Computed values

| Crystal | Space group | Case | measured | Method | Remark | Result |
|---|---|---|---|---|---|---|
| Pt3Ge2 | Pnma | (100) surface | - | r2SCAN | - | work function 4.89 eV |
| Mg$_{2}$CoO$_{4}$ | Fd$\bar{3}$m | - | - | r2SCAN | - | density 3.96 g/cm³; energy above competing phases 113 meV/atom; cohesive energy 4.88 eV/atom |
| RbPbCl$_{3}$ | P6$_{3}$/mmc | - | - | r²SCAN+rVV10 | - | energy of formation -1.67 eV per atom |
| Th4PaPt4Cd | P4/m | - | - | r2SCAN | - | density 13.82 g/cm³; cohesive energy 6.38 eV/atom; states at Fermi level 0.818 per eV per atom |
| Ru$_{3}$S$_{5}$F$_{2}$ | P2$_{1}$/c | - | - | r²SCAN+rVV10 | the magnetic order is undecided | largest atomic moment 0.72 μB; magnetisation 0.08 T; size of the spin polarisation at Fermi level 82 %; lead of parallel spins over the best other order 1 meV per magnetic atom |
| ThCr$_{2}$Ge$_{2}$ | I4/mmm | - | - | PBEsol | - | net moment 0.00 μB per atom |
| CuRh(SO4)2 | C2/m | (10-1) surface | - | r2SCAN | - | work function 6.58 eV |
| Mg$_{3}$GeO$_{5}$ | P$\bar{1}$ | spin polarisation off | - | r²SCAN+U | - | volume 9.9 Å³ per atom |
| InF$_{3}$ | R$\bar{3}$c | - | formation enthalpy = -3.081 eV/atom | the RPA on formation and cohesion (on r²SCAN's orbitals) | from fcc In | formation energy by the RPA -2.69 eV per atom |
| PuCmFe4 | R-3m | - | - | the RPA on the volume (on r²SCAN's orbitals) | - | volume by the RPA 16.07 Å³ per atom |
| Rh$_{2}$GaB | P$\bar{3}$m1 | - | - | r2SCAN | - | shear modulus 24.1 GPa; Young's modulus 69.3 GPa |
| GaTaO2 | Cmcm | - | - | r2SCAN | - | density 7.97 g/cm³; energy above competing phases 120 meV/atom; cohesive energy 6.20 eV/atom; states at Fermi level 0.15 per eV per atom |